DFT results

Formula, Symmetry, lab value, Method, Result
LuSF, P4/nmm, -, r2SCAN, r2SCAN-calculated ε_inf 5.46
Fe1 La1 O4 Sr1, "I4mm, No. 107", "Fe1 La1 O4 Sr1 (K2NiF4 type, I4/mmm): Néel temperature = 380 K", "r2SCAN linear response, Monte Carlo", Néel temperature from linear-response theory 379 K
Br1 C3 Ta3 Ti2, "P-3m1, No. 164", -, r2SCAN, atomic volume 14.0 Å^3/atom
Ac2 Mn1 Ni1 O6, "R-3, No. 148", -, r2SCAN+U fit to orders, magnon bandwidth from energy mapping 238 meV; paramagnetic Curie temperature θp by total-energy mapping of magnetic orders 461 K; magnon stiffness by total-energy mapping analysis 191 meV Å²
Fe1 K1 O4 P1, "Pmn21, No. 31", -, r2SCAN+U+rVV10, atomic volume 15.1 Å^3/atom
Ca1 F6 Na1 Sc1, "P3, No. 143", -, r2SCAN, net spin moment 0.00 μB/atom
RbLiAl2Se4, P21/m, -, HSEsol, E_form -1.23 eV per atom
Fe1 O6 Sb1 Sr2, "C2/m, No. 12", -, HSE06, highest magnetic moment on any atom 4.05 μ_B; magnetization 0.00 T; E(lowest non-FM order) − E(FM) -35 meV per magnetic atom
Lu17Al15O48, R-3, -, HSE06, theoretical minimum direct band gap 6.01 eV; ρ 7.51 g/cc; formation energy ΔEcp relative to the most competing phases 44 meV atom⁻¹
ordered Ba0.5Sr0.5TiO3, "R3m, No. 160", -, r2SCAN, net spin moment 0.00 μB/atom
Rb2HfO3, Cmc21, -, r2SCAN+rVV10, E_form -2.63 eV per atom
Fe2VAl, Fm-3m, -, r2SCAN, modulus of rigidity 163.9 GPa; modulus of elasticity 400 GPa